First-principles data

At the EAM (force field) level, monoclinic PdCu₂Au₂ (#12) shows a volume per atom of 14.6 Å^3/atom. At the r2SCAN level, orthorhombic Ba₃SrPBr₅ (#44) shows a computed band-gap energy of 2.07 eV. At the WC level, the (112̄0) facet of rhombohedral MgCd₂ZnS₄ (#160) (10.0 Å thin film) shows a computed band-gap energy of 2.18 eV. At the HSE06 level, the (112̄0) facet of trigonal Na₂Nb₂Se₃S (#156) (8.7 Å thin film) shows an ionisation energy of 4.75 eV. At the r2SCAN level, orthorhombic CaAgGa₃ (#42) shows an average DOS within approximately ±0.4 eV of the Fermi level of 0.317 states/eV per atom. According to r2SCAN+D3(BJ)-ATM, the (100) facet of orthorhombic YPd₂Ga (#62) (10.9 Å thin film) has a work function Φ of 4.34 eV. According to PBEsol, a neutral Fr vacancy in FrAgS (Cmcm) (24-atom cell) (remark: doubtful: the moment doesn't fit the electron count, so bands are partly filled on this k-mesh) has a M_tot per cell of 0.764 μ_B and a largest single-site spin moment (m_max) of 0.065 μ_B. According to PBEsol, a neutral missing bromine atom in a sheet of yttrium bromide (YBr₃) (32-site supercell) has a M_tot per cell of 1 μ_B. At the OFR2 level, tetragonal MgPt₂In (#139) shows an average DOS within approximately ±0.4 eV of the Fermi level of 0.301 states/eV per atom. According to r2SCAN, the (010) facet of monoclinic Cs₄IrO₄ (#12) (13.3 Å thin film) has a largest single-site spin moment (m_max) of 1.662 μ_B. At the LDA level, trigonal V₄CP₂N (#164) shows an average DOS within approximately ±0.4 eV of the Fermi level of 0.635 states/eV per atom. At the PBEsol level, tetragonal Sc₅ZrRh₄ (#123) shows an average DOS within approximately ±0.2 eV of the Fermi level of 0.672 states/eV per atom, a Hill-averaged shear modulus GH of 50.06 GPa, an E_VRH of 132.2 GPa, a C11 of 189.2 GPa, a C12 of 105.9 GPa and a C13 of 88.55 GPa.